DFT results

non-crystalline In-Zn oxide of metal composition In:Zn = 1:1, In atom (bonded to 6 O; 3.93 Å from the defect) at an O vacancy with one H 2.3 Å away (charge -1; as H on metal; the missing O was bonded to 1 In and 3 Zn; the metals nearest to the vacant site are In at 1.5 Å, Zn at 1.7 Å, Zn at 1.9 Å, Zn at 2.4 Å and Zn at 3.4 Å)
functional: LAK on r2SCAN geometries
remark: such values missed their lab check, which had only other elements; a learned potential made the glass; it may ionize in a larger cell; metals trap two of the electrons, and in HSE06 such forms are almost never as stable as charge +1
quadrupole coupling C_Q of ¹¹⁵In: 103 MHz

amorphous In-Ga-Zn-O (In:Ga:Zn = 4:1:1), In atom (bonded to 5 O at 2.07 to 2.54 Å), defect-free quenched configuration #6
functional: LAK on r2SCAN geometries
remark: such values missed their lab check, which had only other elements; a learned potential made the glass
quadrupole coupling C_Q of ¹¹⁵In: -173 MHz

non-crystalline In-Ga oxide of metal composition In:Ga = 3:1, In atom (bonded to 6 O; 3.98 Å from the defect) at interstitial H (charge -1; as H on metal; nearest metals Ga at 1.6 Å, Ga at 2.9 Å, In at 2.9 Å, In at 3.0 Å and Ga at 3.2 Å)
functional: r²SCAN
remark: such values missed their lab check, which had only other elements; a learned potential made the glass; usually not the lowest form at this charge
quadrupole coupling C_Q of ¹¹⁵In: -175 MHz
field-gradient asymmetry η: 0.51

amorphous In-Ga-Zn-O (In:Ga:Zn = 3:2:1), In atom (bonded to 6 O at 2.07 to 2.33 Å), defect-free quenched configuration #6
functional: LAK on r2SCAN geometries
remark: such values missed their lab check, which had only other elements; a learned potential made the glass
quadrupole coupling C_Q of ¹¹⁵In: 175 MHz

amorphous In-Ga-Zn-O (In:Ga:Zn = 2:3:1), In atom (bonded to 6 O; to 5 O without the defect; 3.92 Å from the defect) at an O vacancy holding one H (charge -1; as H on metal; the missing O was bonded to 1 In, 2 Ga and 1 Zn; nearest metals Ga at 1.6 Å, Ga at 1.8 Å, Zn at 2.5 Å, In at 2.8 Å and Ga at 3.3 Å)
functional: LAK on r2SCAN geometries
remark: such values missed their lab check, which had only other elements; a learned potential made the glass; metals trap two of the electrons, and in HSE06 such forms are almost never as stable as charge +1
quadrupole coupling C_Q of ¹¹⁵In: -197 MHz

amorphous In-Ga-Zn-O (In:Ga:Zn = 1:2:1), In atom (bonded to 6 O; to 5 O without the defect; 2.69 Å from the defect) at interstitial H (charge -1; as a hydroxyl; nearest metals In at 2.7 Å, In at 2.9 Å, Ga at 3.1 Å, Ga at 3.2 Å and In at 3.2 Å)
functional: LAK on r2SCAN geometries
remark: such values missed their lab check, which had only other elements; a learned potential made the glass; metals trap two of the electrons, and in HSE06 such forms are almost never as stable as charge +1; includes a lasting rearrangement of the glass
quadrupole coupling C_Q of ¹¹⁵In: -157 MHz

amorphous In-Ga-Zn oxide (In:Ga:Zn = 3:1:2), In atom (bonded to 5 O and 1 H; to 6 O without the defect; 2.16 Å from the defect) at an O vacancy with one H 2.0 Å away (charge -1; as H on metal; the missing O was bonded to 3 In; the metals nearest to the vacant site are In at 1.7 Å, In at 1.7 Å, In at 2.2 Å, Ga at 3.6 Å and Ga at 3.6 Å)
functional: LAK on r2SCAN geometries
remark: such values missed their lab check, which had only other elements; a learned potential made the glass; metals trap two of the electrons, and in HSE06 such forms are almost never as stable as charge +1
quadrupole coupling C_Q of ¹¹⁵In: -126 MHz

non-crystalline In-Zn oxide of metal composition In:Zn = 5:1, In atom (bonded to 5 O; 2.65 Å from the defect) at interstitial H (charge -1; as a hydroxyl; nearest metals Zn at 2.6 Å, In at 2.6 Å, In at 2.7 Å, In at 2.8 Å and In at 2.8 Å)
functional: HSE06 on r2SCAN geometries
remark: such values missed their lab check, which had only other elements; a learned potential made the glass; it may ionize in a larger cell; metals trap two of the electrons, and in HSE06 such forms are almost never as stable as charge +1; includes a lasting rearrangement of the glass
quadrupole coupling C_Q of ¹¹⁵In: 330 MHz